Computed values

Calculations on nickel substituting for titanium in rutile (titanium(IV) oxide) (M_tot = 2 μ_B at q = +2, M_tot = 1 μ_B at q = +1) with DD-r2SCAN (remark: the same atoms are lower as another defect; the spin is unsure; one charge is never the lowest (negative U); depends on the cell's size; from an extrapolated curve; such values missed their lab check) yield a relaxation energy (charge +2, from the geometry of charge +1) of 1.03 eV and a Huang Rhys factor (charge +2, from the geometry of charge +1) of 30. Calculations on Mn substituting for Co at the coincidence interface of Si-terminated CoSi2(111) with N-terminated wurtzite AlN(000-1) (one solute atom per 1.10 nm², matched at 9:13 surface cells, rotated by 13.9°, AlN strained by 0.7% and 0.7%) with PBEsol (remark: the same calculation in r2SCAN missed its lab check; an idealized interface, with no sites tried inside the AlN; the conductor would break within itself first) yield a Rice-Wang change in the work of separation per solute atom (negative if embrittling) (solute on the CoSi2 fracture surface) of 0.92 eV. With HSE06 on r2SCAN geometries, we obtain for an O atom (bonded to 2 In and 2 Zn; 2.90 Å from the defect) at an O vacancy (charge 0; the missing O was bonded to 4 In; nearest metals In at 1.4 Å, In at 2.0 Å, In at 2.4 Å, In at 2.8 Å and Zn at 3.7 Å) in a-In-Zn-O (cation ratio In:Zn = 2:1) (remark: such values missed their lab check; a learned potential made the glass) a quadrupole coupling C_Q of ¹⁷O of 4.20 MHz. With LAK on r2SCAN geometries, we obtain for an O atom (bonded to 1 In and 3 Zn; 2.16 Å from the defect) at an O vacancy with one H 2.6 Å away (charge -1; as H on metal; the missing O was bonded to 3 In and 1 Zn; the metals nearest to the vacant site are In at 1.8 Å, Zn at 2.3 Å, In at 2.3 Å, In at 2.6 Å and Zn at 2.8 Å) in amorphous In-Ga-Zn oxide (In:Ga:Zn = 2:1:3) (remark: such values missed their lab check; a learned potential made the glass; it may ionize in a larger cell; metals trap two of the electrons, and in HSE06 such forms are almost never as stable as charge +1) a quadrupole coupling C_Q of ¹⁷O of 1.60 MHz. With r2SCAN, we obtain for an O atom (bonded to 1 In, 1 Ga and 1 Zn; to 2 In, 1 Ga and 1 Zn without the defect; 3.38 Å from the defect) at an O vacancy with one H 3.2 Å away (charge -1; as H on metal; the missing O was bonded to 3 In and 1 Ga; the metals nearest to the vacant site are Zn at 1.4 Å, In at 1.8 Å, In at 2.3 Å, Ga at 3.0 Å and Ga at 3.5 Å) in a-InGaZnO4 (low density, 5.53 g/cc) (remark: not checked against measurements; a learned potential made the glass; metals trap two of the electrons, and in HSE06 such forms are almost never as stable as charge +1; includes a lasting rearrangement of the glass; without the cell's charged background, about 0.2 eV higher per unit of positive charge; with the core hole its sign may differ) an initial-state O 1s binding-energy shift (relative to its element's mean in the defect-free film) of 0.26 eV and an initial-state O 1s binding-energy shift (relative to the same atom without the defect) of -0.24 eV. With r2SCAN ΔSCF on r2SCAN+rVV10 geometries, we obtain for a C atom (in C4H13MoN2O; bonded to 3 H and N; one of 4 alike) of the adsorbed product of the step O-Mo(NMe2)3* + H2O → O-Mo(NMe2)2(OH)* + HNMe2 (earlier: Mo(NMe2)4 binds at O-H and loses NMe2 as HNMe2) on α-cristobalite SiO2(101) surface with 4.9 single silanol groups per nm² (adsorption density 0.61 nm⁻²) (remark: its lab check passed, but had no case like this; not fully relaxed in its magnetic state; the product may have lower forms) a core-level C 1s binding energy (from the vacuum level of the adsorbate-free surface, calibrated to one measured line) of 291.00 eV. With ωB97M-V//r2SCAN+rVV10, we obtain for the reaction GeCl2(g) + Cl* → GeCl3* (insertion in a surface bond) at a surface Ge atom on Ge(001)-(2×1):Cl (in-plane supercell area 2.56 nm²) (remark: not checked against measurements) an adsorption energy before reaction (negative if bound) of -0.35 eV and a reaction energy (from the separated reactants to the product) of -0.81 eV. With LAK on r2SCAN geometries, we obtain for Pb-doped In2O3 (Ia-3, 4.8×10²⁰ cm⁻³, 1.56% of In sites substituted) (ordered array of neutral impurities, 6 nearest-neighbor O, pure host's r2SCAN lattice, local symmetry 2, spin-orbit coupling neglected) (remark: the same calculation in HSE06 missed its lab check; another form is close in energy, and other methods may prefer it) a theoretical change in the band gap (undoped host with as many electrons in jellium) of -0.002 eV, a rise of the absorption edge (undoped host with as many electrons in jellium) of 0.820 eV, an optical effective mass (undoped host with as many electrons in jellium) of 0.334 m_e and a unscreened plasma energy (undoped host with as many electrons in jellium) of 1.40 eV. Calculations on an ordered alloy formed by replacing 1 out of every 8 N atoms with Bi in AlN (aluminium nitride) (P63mc) (wurtzite phase, neutral Al8N7Bi cell with P3m1 symmetry, under uniaxial tensile stress in the [0001] direction) with r2SCAN yield a strain energy (at 1% tensile strain) of 1.2 meV/atom, a strain energy (at 2.5% tensile strain) of 7.5 meV/atom, a strain energy (at 5% tensile strain) of 28.8 meV/atom, a strain energy (at 7.5% tensile strain) of 61.0 meV/atom, a strain energy (at 8.8% tensile strain) of 79.8 meV/atom and a strain energy (at 9.4% tensile strain) of 89.6 meV/atom. With r2SCAN with a full core hole, we obtain for the O atom (of those within 4 Å) whose 1s level changes most at an O vacancy (charge 0) in a-In–Ga–Zn–O with cation ratio In:Ga:Zn = 3:1:1 (remark: such values missed their lab check; a learned potential made the glass; some sites may ionize in a larger cell; some sites aren't minima in HSE06; some sites include a lasting rearrangement of the glass) a scatter (1σ) of the shift of the centroid of the O K-edge absorption (over 31 sites) of 0.21 eV, a shift of the centroid of the O K-edge absorption (relative to the same atom without the defect, mean over the 3 sites where it's bonded to 2 In and 1 Ga) of 0.09 eV, a shift of the centroid of the O K-edge absorption (relative to the same atom without the defect, mean over the 3 sites where it's bonded to 2 In, 1 Ga and 1 Zn) of -0.13 eV, a shift of the centroid of the O K-edge absorption (relative to the same atom without the defect, mean over the 6 sites where it's bonded to 3 In) of -0.13 eV, a shift of the centroid of the O K-edge absorption (relative to the same atom without the defect, mean over the 4 sites where it's bonded to 3 In and 1 Ga) of -0.24 eV and a shift of the centroid of the O K-edge absorption (relative to the same atom without the defect, mean over the 3 sites where it's bonded to 1 In, 1 Ga and 2 Zn) of -0.03 eV. With r2SCAN, we obtain for a Ga atom (neighbours O at 1.87, 1.88, 1.89 and 2.09 Å; H at 1.63 Å; nearest metal Ga at 2.65 Å; 1.63 Å from the defect) at an O vacancy holding one H (charge -1; as H on metal; the missing O was bonded to 2 Ga and 2 Zn; nearest metals Zn at 1.6 Å, Ga at 1.8 Å, Ga at 2.1 Å, Zn at 2.2 Å and Ga at 3.2 Å) in a-Ga-Zn-O (cation ratio Ga:Zn = 5:1) (remark: not checked against measurements; a learned potential made the glass; metals trap two of the electrons; without the cell's charged background, about 0.2 eV higher per unit of positive charge; with the core hole its sign may differ) an initial-state Ga 1s binding-energy shift (relative to its element's mean in the defect-free film) of -0.09 eV and an initial-state Ga 1s binding-energy shift (relative to the same atom without the defect) of -0.07 eV. With PBE0-D3(BJ)/SMD//B3LYP-D4, we obtain for the aqueous cleavage of the Mo-N bond of MoO2(OH)-NHMoO2OH (a cluster model of the oxidised surface of a nitride of Mo) by H3PO4 (3 further explicit waters, etchant at 1 mol/L, a path on which the metal first binds the new group) (remark: this method missed its lab check; rough, as its top isn't a saddle; the metal has fewer neighbors than in many solids, so may react far more easily than its film; the metal may hold too few waters; ωB97M-V's barriers on metals are below measured ones; forms with a further bridge, which can be much lower, were left out) a Gibbs energy barrier at 25 °C (largest rise from the reactants or any minimum reached first) of 15.6 kJ/mol and a log10 of the Eyring rate per bond in s⁻¹ (25 °C, 1 mol/L of etchant) of 10.1. With RPBE//rev-vdW-DF2, we obtain for SiH3SiH2 adsorbed on Si-terminated CoSi2(111) precovered with 3.4 (EtCp) per nm² (1.49 nm² cell) (remark: the same calculation in rev-vdW-DF2 missed its lab check on clean surfaces; a bond is so stretched that an adsorbate may be little more than its pieces; the layer has a lower arrangement that the search missed; the clean surface was searched harder than the layer; the clean surface's cell may differ in width) a change in adsorption energy from the clean surface (positive if weaker) of 1.10 eV. Calculations on Rh on W's site in amorphous WN (mean over sites) with r2SCAN (remark: not checked against measurements; a learned potential made the glass; some hops differ from the host atom's; only 2 sites gave a value; sites were chosen for an easy hop of the host's atom) yield a binding energy to a neighbouring W vacancy (positive if they attract) of -0.25 eV. Calculations on the first intermediate in the aqueous cleavage of the Si-Ge bond of Si(OH)2F-GeH3 (a cluster model of SiGe) by HF2⁻ (3 further explicit waters, etchant at 1 mol/L, associative path; at this point: adduct) with ωB97M-V/SMD//B3LYP-D4 yield a Si-Ge Wiberg bond order (bond to the leaving group) of 0.85, an intrinsic atomic orbital charge on the central Si of 1.63 e and an intrinsic atomic orbital charge on the leaving Ge of 0.10 e. Calculations on the etch step (*N)2(*NH)SiF + HF(g) → (*N)2SiF2···*NH2 (HF adding across the Si-N back bond (to *NH)) on β-Si3N4(0001) with 6.0 OH and 6.0 NH per nm² (1.50 nm² cell) with r2SCAN+rVV10 (remark: not checked against measurements; the surface is metastable, as it has a lower form) yield an adsorption energy before reaction (negative if bound) of -0.63 eV. With optB88-vdW//rev-vdW-DF2, we obtain for the reaction Ru(CH3)Cp(CO)2* → Ru(CH3)Cp(CO)* + CO* on Ru(0001) precovered with 6.3 CH3 per nm² (slab cell with a surface area of 1.59 nm²) (remark: the same calculation in rev-vdW-DF2 missed its lab check on clean surfaces' barriers; the layer rearranges into a higher form than its reference, and a lower one may exist; the search may have missed a lower arrangement of the layer) an activation barrier from the adsorbed reactant of 0.23 eV and an energy of the transition state less that on the clean surface, both relative to the gas of 1.43 eV. Calculations on a surface Ga atom (bonded to 3 As, and to O of the adsorbate; 0.6 Å below the adsorbate-free surface's top heavy atom) beside intact adsorbed MeOH on clean In0.5Ga0.5As(110) slab (adsorption density 0.69 nm⁻²) with r2SCAN ΔSCF on r2SCAN+rVV10 geometries (remark: its lab check passed, but had no case like this; the alloy is an ordered stand-in; its calibration, in a metal, may not carry over) yield a core-level Ga 2p3/2 binding energy (from the vacuum level of the adsorbate-free surface, calibrated to one measured line) of 1121.93 eV. With rev-vdW-DF2, we obtain for SiH2I* → SiH2* + I* on the Sc/Si-terminated ScSi(010) surface (lattice constants c < a < b) a Si-I distance in the transition state (breaking bond) of 3.37 Å, a magnitude of the transition state's imaginary frequency (rigid slab) of 246 cm-1, a net Bader charge on the adsorbate in the transition state of -1.20 e and a zero-point correction to the forward barrier of -0.01 eV. With r2SCAN, we obtain for a suspended 1.05 nm diameter [10-10]-oriented nanowire of Re (rhenium) (P63/mmc) (28 atoms/cell) a share of the bulk's bonds lost in the ideal cut (bonds of up to 3.29 Å) of 25 % and a share of undercoordinated atoms in the ideal cut of 71 %. With PBEsol on HSE06 geometries, we obtain for the indium-chromium pair (In_Si–Cr_i) in diamond cubic elemental silicon (Fd-3m) (charge 0, spin 5/2, about C3v symmetry, nucleus: Si with 3 Si at 2.33 to 2.37 Å, 1 In at 2.60 Å and 1 Cr at 2.81 Å, 2.81 Å from the atom with the most spin, mean of 3 alike) a net spin on the atom (in its Voronoi cell) of 0.069 electrons. Calculations on the etch step (*Ge)(*Si)SiF2 + H(g) → (*Ge)SiHF2 + *Si• (H• breaking the Si-Si back bond; once the site has reacted with 1 F2) on Si0.5Ge0.5(100)-(2×1), with one F on each dimer atom (at a site with one Si that starts bonded to F at 1.59, F at 1.59, Si at 2.34 and Ge at 2.38 Å, whose 2.34 Å bond breaks, 1.22 nm² cell) with r2SCAN+rVV10 (remark: this method missed its lab check on barriers; for an etchant aimed at that atom, though a free one may go elsewhere; no saddle was found; one random arrangement of the alloy; semilocal DFT tends to lower or remove radicals' barriers) yield an activation barrier (from the start of the path) of 0.00 eV. With r2SCAN on r2SCAN+rVV10 geometries, we obtain for a surface In atom (bonded to 4 O, and to O of the adsorbate; 0.9 Å below the adsorbate-free surface's top heavy atom) beside adsorbed atomic O on bare bixbyite In2O3(111) (coverage 0.56 per nm²) (remark: a bond of the surface opens) a Bader charge of In (ground state) of 1.86 e and a Bader charge of In (with the core hole, counting its charge) of 2.29 e. With DD-r2SCAN, we obtain for the tellurium-vacancy pair (Te_P–Va_Ga) in 3C-gallium monophosphide (most favourable atomic arrangement for each defect charge) (remark: the spin is unsure; not checked against measurements) a transition level above valence band (0/-1) of 0.60 eV, a pressure coefficient of the transition level's height above the valence band (0/-1) of -17 meV/GPa and a pressure coefficient of the transition level's depth below the conduction band (0/-1) of -1 meV/GPa.